DFT results

- CHCHCCHCH* → CHCHCCHC* + H* on Rh(100): r2SCAN+rVV10//rev-vdW-DF2 (remark: the same calculation in rev-vdW-DF2 missed its lab check) activation barrier from the adsorbed reactant 0.96 eV
- reaction Ir(EtCp)(cod)* → Ir(cyclo[CCH2CH2CHCHCH2CH2CH])(EtCp)* + H* on Ir(211) precovered with 7.7 CO per nm², 1.82 nm² cell, cod: 1,5-cyclooctadiene: RPBE//rev-vdW-DF2 (remark: the barrier may be too high, as the path starts above the reactants' lowest state; the reactant is unbound in this method, so this means little) activation barrier from the adsorbed reactant 2.90 eV
- reaction Ru(hfac)2(CO)2* → Ru(hfac)2(CO)* + CO* on Ru(0001) precovered with 15.7 Zn per nm², 1.59 nm² cell, hfac: hexafluoroacetylacetonate: rev-vdW-DF2 (remark: this method missed its lab check on clean surfaces' barriers) activation barrier from the adsorbed reactant 1.77 eV, energy of the transition state relative to the gas-phase reactant 1.32 eV
- decomposition of Co(CO)3(NO)* to Co(CO)3* + NO* on the (100) face of CoSi terminated by both cobalt and silicon and carrying 20.5 Co adatoms per square nanometer, 1.17 nm² cell: rev-vdW-DF2 (remark: this method missed its lab check on clean surfaces' barriers; an adsorbed state may be short-lived; it may split as it lands) activation barrier from the adsorbed reactant 0.21 eV
- the reaction ScBr* → Sc* + Br* on Sc/Si-terminated ScSi(010) (axes c < a < b): rev-vdW-DF2 (remark: this method missed its lab check) activation barrier from the adsorbed reactant 0.59 eV
- CF2O* → CFO* + F* on Pt(111): RPBE//rev-vdW-DF2 (remark: the reactant is unbound in this method, so this means little) activation barrier from the adsorbed reactant 0.92 eV
- reaction Ti(N(CH3)2)2Cl2* → Ti(N(CH3)2)Cl2* + N(CH3)2* on Al-terminated Al3Ti(110) precovered with 8.6 Cl per nm², 1.4 nm² cell: RPBE//rev-vdW-DF2 (remark: the surface itself rearranges; the program warned about an electronic state; may include a further rebuilding of the surface; the layer is metastable; only an estimate, as no saddle converged; the reactant is unbound in this method, so this means little) activation barrier from the adsorbed reactant 3.03 eV
- decomposition of adsorbed Si3H8 to adsorbed SiH3SiH2SiH2 and adsorbed H on silicon-terminated tetragonal WSi2(112) with 14.5 extra silicon atoms preadsorbed per square nanometer, 1.24 nm² cell: RPBE//rev-vdW-DF2 (remark: the surface itself rearranges; the layer rearranges into a lower form than its reference; an adsorbed state may be short-lived; the barrier may be far too high, as the path may not begin at the reactant's lowest pose; the search may have missed a lower arrangement of the layer; the reactant is unbound in this method, so this means little) activation barrier from the adsorbed reactant 0.60 eV
- Mo(N(CH3)2)4* → Mo(CH3NCH2)(N(CH3)2)3* + H* on Mo(321) with 5.4 CH3 nm⁻² preadsorbed, 1.67 nm² cell: rev-vdW-DF2 (remark: this method missed its lab check on clean surfaces' barriers; the layer rearranges into a higher form than its reference, and a lower one may exist; the search may have missed a lower arrangement of the layer) activation barrier from the adsorbed reactant 0.64 eV, energy of the transition state relative to the gas-phase reactant -1.58 eV, energy of the transition state less that on the clean surface, both relative to the gas 2.25 eV
- reaction Ti(CH3)2Cp2* → Ti(cyclo[CCHCHCHCH])(CH3)2(Cp)* + H* on Si-terminated C54-TiSi2(111) precovered with 13.2 H per nm², 1.82 nm² cell: r2SCAN+rVV10//rev-vdW-DF2 (remark: the same calculation in rev-vdW-DF2 missed its lab check on clean surfaces' barriers; the surface itself rearranges; the layer rearranges into a lower form than its reference; the layer has a lower arrangement that the search missed; counts from the reactant's rearranged layer; the top may be too high, as its layer is in a higher form than the reactant's; the search may have missed a lower arrangement of the layer; may include a further rebuilding of the surface) activation barrier from the adsorbed reactant 1.75 eV
- Al(C2H5)F* dissociation into AlF* and C2H5* on the Al/Ru-terminated RuAl(110) surface: rev-vdW-DF2 (remark: this method missed its lab check) activation barrier from the adsorbed reactant 0.11 eV
- SiH2Cl2* → SiH2Cl* + Cl* on the Si-terminated CoSi2(111) surface with 1.3 iPr-amd/nm² preadsorbed, 1.49 nm² cell, iPr-amd: N,N'-diisopropylacetamidinate: RPBE//rev-vdW-DF2 (remark: the reactant is unbound in this method, so this means little) activation barrier from the adsorbed reactant 1.94 eV
- surface reaction Si(CH3)2* → SiCH3* + CH3* on η2 CuAl(001) (Al/Cu termination, b < c < a setting): rev-vdW-DF2 (remark: this method missed its lab check) activation barrier from the adsorbed reactant 0.79 eV
- Al(CH3CH(CH2)CH3)3Cl* → Al(CH3CH(CH2)CH3)2Cl* + CH3CH(CH2)CH3* on the Al-terminated Ni2Al3(10-11) surface: optB88-vdW//rev-vdW-DF2 (remark: the same calculation in rev-vdW-DF2 missed its lab check; an earlier saddle may be higher) activation barrier from the adsorbed reactant 0.47 eV
- the reaction Mo(N(CH3)2)2N* → Mo(N(CH3)2)2* + N* on Mo/N-terminated β-Mo2N(001): RPBE//rev-vdW-DF2 activation barrier from the adsorbed reactant 1.48 eV
- reaction Al(Me-amd)I2* → Al(Me-amd)I* + I* on Al/Cu-terminated θ-CuAl2(101), Me-amd: N,N'-dimethylacetamidinate: r2SCAN+rVV10//rev-vdW-DF2 (remark: the same calculation in rev-vdW-DF2 missed its lab check; the saddle has no imaginary mode on a rigid slab) activation barrier from the adsorbed reactant 0.01 eV, energy of the transition state relative to the gas-phase reactant -1.93 eV
- TaI5* scission to TaI4* + I* on Si-terminated TaSi2 (10-12) precovered by 6.5 I nm⁻², 1.53 nm² cell: RPBE//rev-vdW-DF2 (remark: the surface itself rearranges; an adsorbed state may be short-lived; it may split as it lands; the search may have missed a lower arrangement of the layer; the barrier may be too low, as DFT didn't follow the whole path; the reactant is unbound in this method, so this means little) activation barrier from the adsorbed reactant 1.07 eV
- the reaction CH2CH(CH2)NH* → CH2CH(CH2)N* + H* on Al-terminated NiAl(100): optB88-vdW//rev-vdW-DF2 (remark: the same calculation in rev-vdW-DF2 missed its lab check) activation barrier from the adsorbed reactant 1.71 eV
- elementary step SiBrCl2* + * → SiBrCl* + Cl* on Mo5Si3(110) with Si termination: optB88-vdW//rev-vdW-DF2 (remark: the same calculation in rev-vdW-DF2 missed its lab check) activation barrier from the adsorbed reactant 0.32 eV
- the reaction AlCl2F* → AlCl2* + F* on Al-terminated D023-ZrAl3(110): rev-vdW-DF2 (remark: this method missed its lab check) activation barrier from the adsorbed reactant 0.52 eV, energy of the transition state relative to the gas-phase reactant -1.80 eV
- Ti–ligand bond scission on Si/Ti-terminated Ti5Si3(0001) (Ti(cyclo[CCHCHCHCH])* → Ti* + cyclo[CCHCHCHCH]*): optB88-vdW//rev-vdW-DF2 (remark: the same calculation in rev-vdW-DF2 missed its lab check; the program warned about an electronic state; the saddle has no imaginary mode on a rigid slab) activation barrier from the adsorbed reactant 0.74 eV
- reaction Hf(MeCp)2* → Hf(MeCp)* + (MeCp)* on Hf/N-terminated HfN(100): rev-vdW-DF2 (remark: this method missed its lab check; only an estimate, as no saddle converged) activation barrier from the adsorbed reactant 0.75 eV
- MoCl5* → MoCl4* + Cl* on I-precovered, Si-terminated tetragonal MoSi2(112) (5.6 I/nm²), 1.24 nm² cell: r2SCAN+rVV10//rev-vdW-DF2 (remark: the same calculation in rev-vdW-DF2 missed its lab check on clean surfaces' barriers; the surface itself rearranges; the layer rearranges into a higher form than its reference, and a lower one may exist; the search may have missed a lower arrangement of the layer) activation barrier from the adsorbed reactant 0.23 eV, reverse activation barrier from the separately adsorbed products 0.33 eV
- the reaction SiH3N(C(CH3)(NCH(CH3)2))(CH(CH3)2)* → SiH2N(C(CH3)(NCH(CH3)2))(CH(CH3)2)* + H* on Ni/Si-terminated NiSi(010) (axes b < a < c): rev-vdW-DF2 (remark: this method missed its lab check; a lower, chelated state may have been missed) activation barrier from the adsorbed reactant 0.03 eV